Compound & Symmetry & Case & Theory & Remark & Result & experimental value \\
\hline
monoclinic Na$_4$SiGeO$_6$ & Cm & P = 3 GPa & PBEsol0 & - & calculated min. direct gap 6.093 eV & - \\
hexagonal GeSiO$_4$ & P-6m2 & - & LAK & doubtful: it includes the strain energy of another functional's geometry & E$_f$ -2.4 eV/atom & - \\
trigonal sodium magnesium chromium fluoride (NaMgCrF$_6$) & P321 & - & PBE+U & - & unit-cell parameter a 8.951 Å; c lattice constant 4.780 Å & - \\
HfZrS$_2$Se$_2$ & - & two-dimensional structure, in-plane strain: +2%, biaxial & DFT (PBEsol) & - & ionisation energy 6.0 eV & - \\
rhombohedral Sn$_2$CSi$_2$ & R3m & - & SevenNet-0 (machine-learned potential) & - & bulk modulus K 57 GPa & - \\
rhombohedral cadmium mercury sulfide (CdHgS$_2$) & R3m & uniaxially strained by -0.5% along [11-20] & DFT (PBE) & - & E$_{strain}$ 0.098 meV per atom; uniaxial stress (tension positive) -0.235 GPa & - \\
monoclinic hafnium zirconium titanium nitride (HfZrTi$_2$N$_4$) & Cm & - & DFT (PBE) & - & calculated bandgap energy 0.0 eV & - \\
AlB2-type ScB2 & P6/mmm & - & PET-OMAD-S (machine-learned potential) & - & elastic stiffness coefficient c$_{44}$ 169.7 GPa; Poisson's ratio (Hill) 0.120; longitudinal sound speed in the polycrystalline material 10.58 km/s; speed of sound (shear waves, polycrystal) 6.951 km/s; θ$_D$^el 1058 K & Debye temperature = 790 K (AlB2 type, calorimetric, corrected value from low-temperature heat capacity) \\
NiPb3P4 & I-42m & - & DFT (LDA) & - & volume 24 Å³ per atom & - \\
TaSnO4 & Cmmm & at 3 GPa & r²SCAN+rVV10 & - & DOS within ~0.2 eV of E$_F$ 0.228 states/eV per atom & - \\
trigonal TaSiCSn & P3m1 & - & MACE-MPA-0 (machine-learned potential) & - & frequency of the lowest Γ-point optical mode (negative values denote imaginary frequencies) -35.89 cm^-1 & - \\
zinc telluride (ZnTe) & - & - & PET-MAD-S 1.6 (machine-learned potential) & - & longitudinal sound speed in the polycrystalline material 3.768 km/s; speed of sound (shear waves, polycrystal) 2.079 km/s; θ$_D$^el 225.7 K & longitudinal speed of sound = 3.8 km/s (298 K), Debye temperature = 225 K (cubic, single crystal) \\
orthorhombic niobium vanadium oxide (NbVO$_4$) & Cmmm & (001)-plane biaxial strain: +2.25% & DFT (PBEsol) & not the ground state; doubtful & DOS within ~0.4 eV of E$_F$ 0.674 states/eV per atom & - \\
rhombohedral Mn$_2$PBr & R-3m & - & DFT (PBE) & - & volume 19 Å³ per atom & - \\
PdPtCu6 & Fm-3m & - & WC & - & Fermi-level density of states 0.409 states/eV per atom & - \\
monoclinic H$_2$CdSnO$_4$ & Pm & - & PBE+U & - & electron effective mass 0.25 m_e & - \\
orthorhombic manganese tungsten silicide (MnWSi$_2$) & Amm2 & - & DFT (PBEsol) & - & DOS within ~0.2 eV of E$_F$ 0.662 states/eV per atom; avg. Fermi velocity v$_F$ 2.611 10⁵ m/s & - \\
orthorhombic platinum germanide (PtGe$_2$) & Pnnm & - & DFT (r2SCAN) & - & E$_f$ -0.3 eV/atom & - \\
Sc5Ga2N7 & R-3m & - & PW91 & - & orientationally averaged effective hole mass (harmonic average) 0.659 m_e & - \\
orthorhombic tin carbide (Sn$_3$C$_2$) & Imm2 & - & r²SCAN+rVV10 & - & DOS within ~0.2 eV of E$_F$ 0.399 states/eV per atom & - \\
rhombohedral Hf$_4$S$_4$SeTe$_3$ & R3m & - & PET-MAD-S 1.6 (machine-learned potential) & - & frequency of the lowest Γ-point optical mode (negative values denote imaginary frequencies) 52.84 cm^-1 & - \\
tetragonal calcium titanium tin oxide (Ca$_2$TiSnO$_6$) & I4/m & - & SevenNet-0 (machine-learned potential) & - & E$_f$ -2.7 eV/atom & - \\
cubic Si$_4$Ge$_3$C & P-43m & [111] axis strained by -1.5%, remaining dimensions unchanged & DFT (PBEsol) & doubtful: it includes the strain energy of another functional's geometry & E$_{strain}$ 0.125 meV per atom & - \\
tetragonal lanthanum manganese aluminum oxide (La$_2$MnAlO$_6$) & P4/mmm & P = 16 GPa & DFT (PBE) & - & net magnetic moment μ 0.2 μB per atom & - \\
rhombohedral magnesium zinc oxide (MgZnO$_2$) & R-3m & - & DFT (PBE) & - & static dielectric constant 18 & - \\
monoclinic thallium gold sulfide (TlAu$_3$S$_2$) & C2/m & - & HSE06@PBE & - & calculated bandgap energy 1.4 eV & - \\
tetragonal CsKBrI & P4mm & (100)-plane biaxial strain: +1% & HSE06@PBE & - & calculated bandgap energy 4.9 eV & - \\
trigonal CdZnSSe & P3m1 & - & DFT (r2SCAN) & - & orientationally averaged effective hole mass (harmonic average) 0.389 m_e & - \\
WMoO6 & P21/m & +3% biaxial strain in the (001) plane & HSE06@PBE & - & calculated bandgap energy 1.7 eV & - \\
rock-salt CaSe & - & uniaxially strained by -0.75% along [110] & DFT (PBE) & doubtful & electron effective mass 0.40 m_e & - \\
tetragonal barium zirconium tin oxide (Ba$_2$ZrSnO$_6$) & P4/mmm & - & SevenNet-0 (machine-learned potential) & - & bulk modulus K 146 GPa & - \\
monoclinic Fe$_2$GeSi & P2$_1$ & P = 1.5 GPa & MACE-MPA-0 (machine-learned potential) & - & volume 12 Å³ per atom & - \\